AlN (P63mc), ordered alloy with Si on 1 of 8 Al sites, wurtzite structure, neutral Al7SiN8 cell of symmetry P3m1 by r2SCAN meta-GGA -> mean lattice constant a (of the host's cell) 3.093 Å, mean lattice constant c (of the host's cell) 4.995 Å, volume change per Si atom (from the pure host) -0.7 Å³